Calculations on a bilayer of GaSe-type GaInS2 (S-Ga-In-S from the bottom) on ZrS2 with its upper layer shifted 5/6 of the cell's long diagonal from AbC CbbC stacking (letters read from the bottom, capitals for anions, all layers strained to one lattice, AbC AccA stacking at 1/3) with r2SCAN+rVV10 (remark: not checked against measurements) yield an energy relative to AbC AccA stacking of 47.03 meV per unit cell, a van der Waals gap (distance between facing atomic planes) of 3.433 Å and a potential step ΔV (upper minus lower vacuum) of -335.1 mV.
With LAK on r2SCAN geometries, we obtain for an O atom (bonded to 2 In and 1 Zn at 1.93 to 2.07 Å) in amorphous In-Ga-Zn oxide (In:Ga:Zn = 2:1:3) (defect-free, quenched sample 5) (remark: such values missed their lab check; a learned potential made the glass) a ¹⁷O NMR quadrupolar coupling parameter C_Q of 4.91 MHz.
Calculations on the gas-phase protolysis InCp + HBr → InBr + CpH with ωB97X-D3(BJ) yield an interatomic distance R(In-Br) of the newly created bond in the first product of 2.53 Å, a Mayer bond order (MBO) of the newly formed In–Br bond in the first product of 0.94, a Hirshfeld atomic charge of indium in product 1 of 0.34 e, a new H–C bond length in the second product of 1.11 Å and a Mayer bond order (MBO) of the newly formed H–C bond in the second product of 0.92.
Calculations on the reaction Al(CH3)3(g) → Al(CH3)2* + CH3* (dissociative adsorption; Al(CH3)2 goes to the Sb atom and CH3 to the In atom) at two bonded surface atoms (bare In and bare Sb) on clean InSb (110) (lateral cell area of 1.80 nm²) with HSE06-D3(BJ)//r2SCAN+rVV10 (remark: not checked against measurements) yield an adsorption energy of the reactant before it reacts (negative values mean binding) of -0.94 eV and a reaction energy with the separated reactants as the zero of energy, to the product of -1.02 eV.
Calculations on a Zn atom (bonded to 4 O at 1.89 to 2.09 Å) in indium zinc oxide (amorphous, 1 In per 1 Zn) (non-defective cell, melt-quench realization 7) with LAK on r2SCAN geometries (remark: such values missed their lab check; a learned potential made the glass) yield a zinc-67 quadrupolar coupling C_Q of 28.5 MHz.
With DFT-r2SCAN, we obtain for the N–N complex (NS–NS) in 2H-tungsten disulfide (2H polytype, at the measured lattice, charge 0, Cs symmetry, local vibrational mode: the 7th highest of 8, mostly of atoms other than the defect's N and N, in a phonon gap) a mode KE fraction on one W (2.00 Å from defect N) of 0.32, a higher of the kinetic energy distribution (KED) fractions for the 2 tungsten atoms 2.01 Å from the defect's nitrogen of 0.16, a lower of the kinetic energy distribution (KED) fractions for the 2 tungsten atoms 2.01 Å from the defect's nitrogen of 0.15, a higher of the kinetic energy distribution (KED) fractions for the 2 tungsten atoms 2.02 Å from the defect's nitrogen of 0.10 and a lower of the kinetic energy distribution (KED) fractions for the 2 tungsten atoms 2.02 Å from the defect's nitrogen of 0.10.
Calculations on Li on Ga's site next to Sc on Ga's site in wurtzite GaN (space group P63mc) (charge -2, Cs symmetry, local vibrational mode: the highest of 9, mostly of atoms other than the defect's Li) with RPBE at r2SCAN's lattice (remark: may lie within the host's longitudinal optical band) yield a vibrational frequency in the harmonic approximation of 745 1/cm.
With G0W0@ωB97X-D3(BJ)//ωB97X-D3(BJ), we obtain for gaseous Zr(NHtBu)(OMe)3 (name: (tert-butylamido)trimethoxozirconium) (remark: not checked against measurements) a binding energy of the occupied level numbered 7 from the HOMO, degenerate sets counted once of 13.0 eV, a binding energy of the occupied level numbered 8 from the HOMO, degenerate sets counted once of 13.0 eV, a binding energy of the occupied level numbered 9 from the HOMO, degenerate sets counted once of 13.9 eV, a binding energy of the occupied level numbered 10 from the HOMO, degenerate sets counted once of 15.0 eV, a binding energy of the occupied level numbered 11 from the HOMO, degenerate sets counted once of 15.1 eV and a binding energy of the occupied level numbered 12 from the HOMO, degenerate sets counted once of 15.1 eV.
With HSE06 ΔSCF, we obtain for an O atom (bonded to 2 Si at 1.63 to 1.65 Å with an angle of 132°; 3.3 Å from the defect's centre; 1.8 Å into the amorphous SiO2 from the interface) at an O vacancy (charge 0; 0.4 Å into the Si0.5Ge0.5 from the interface) in a stack of SiO2 on strained Si0.5Ge0.5(001) lattice-matched in plane to Si (remark: atoms' shifts narrowly missed their lab check; one small model of the interface; the alloy is an ordered stand-in) a ΔBE (O 1s, same atom, with defect minus without) of 0.04 eV.
With LAK ΔSCF on r2SCAN geometries, we obtain for an O atom (neighbours Ga at 1.87 Å (which has 4 O), In at 2.13 Å (4 O), In at 2.28 Å (6 O), In at 2.40 Å (6 O); H at 2.15 Å; 2.15 Å from the defect) at an O vacancy with one H 2.2 Å away (charge -1; as H on metal; the missing O was bonded to 2 In and 2 Ga; the metals nearest to the vacant site are In at 1.5 Å, Zn at 1.7 Å, In at 2.3 Å, Ga at 2.8 Å and Ga at 3.7 Å) in amorphous In-Ga-Zn-O (In:Ga:Zn = 4:2:3) (remark: not checked against measurements; a learned potential made the glass; metals trap two of the electrons, and in HSE06 such forms are almost never as stable as charge +1; without the cell's charged background, about 0.2 eV higher per unit of positive charge) an O 1s XPS binding energy shift vs. the mean over O atoms in the defect-free film of -0.22 eV.
With PW6B95-D3(BJ)//ωB97X-D3(BJ), we obtain for the ligand redistribution TaH3Br2(g) + SiH4(g) → TaH4Br(g) + SiH3Br(g) (remark: not checked against measurements; the saddle lies below the separated products) an activation enthalpy ΔH‡ at 298 K for the singlet pathway from isolated reactants of 53.9 kJ/mol.
With r2SCAN+rVV10, we obtain for 2-atom Sb cluster on the clean buckled-dimer Ge(100)-p(2×2) surface (lowest-energy 3D or upright configuration) a shortest Sb-Sb distance in the cluster of 2.52 Å, a nearest-neighbour distance to surface Ge of 2.74 Å, an overall charge state of the cluster from Bader charge analysis of 0.00 e, a total Hirshfeld spin moment of the cluster of 0.0 Bohr magnetons and a cluster–support adhesion energy, E_adh (gas-phase cluster fixed in the adsorbed geometry as reference, positive for binding) of 0.97 eV.
Calculations on interstitial H near the interface of SiO2 on relaxed Si0.25Ge0.75(001) (within amorphous SiO2, 2.8 Å off interface 2, attached to 1 Ge in charge state q = +1, to 1 H in charge state q = -1) with DFT-r2SCAN (remark: one site in one model; shallow levels aren't counted; the defect moves or rebonds away from this site) yield a stable charge state at the VBM of Si0.25Ge0.75 of 0.00 e and a stable charge q at the Si0.25Ge0.75 conduction-band edge Fermi level position of -1 e.
Calculations on the first transition state in the aqueous oxidation of the Ge-Ge bond of Ge(GeH3)(OH)F-GeH3 (a cluster model of germanium) by H2O2 (3 further explicit waters, etchant at 1 mol/L, multistep oxidation; at this point: Ge-O forms and 2 H transfers) with ωB97M-V/SMD//B3LYP-D4 yield a Ge(central)–Ge(leaving) Wiberg index of 0.91, a central Ge atomic charge (IAO) of 0.96 e, an IAO charge on the leaving Ge of 0.24 e and a Wiberg index of the developing Ge···O bond of 0.41.
With rev-vdW-DF2, we obtain for the band of the O-H stretch of OH bonded to Hf (the higher in wavenumber of 2 such; one mode per cell) at the reacting site after the step Hf-O-H* + Ti(OMe)4 → Hf-O-Ti(OMe)3* + MeOH (earlier: HfCl4 binds at O-H and loses Cl as HCl, then H2O replaces the grafted group's Cl with OH, releasing HCl (three times)) on SiO2(101) (α-cristobalite, 4.9 single silanols/nm²) (A_cell = 1.6 nm²) (remark: the product may have lower forms) an average interatomic distance in the bonds that stretch of 0.967 Å.
With r2SCAN+rVV10, we obtain for polar orthorhombic (Pca21) HfO2 with La on 12.5% of the cation sites and compensating vacancies on 3.12% of the O sites, with the dopants filling adjacent cation planes in turn, normal to the polar phase's b axis (Hf28La4O62 cell at its equilibrium lattice parameters) a unit-cell volume per cation site of 34.49 Å^3 and a d_polar, anion average, referenced to fluorite sites of 0.257 Å.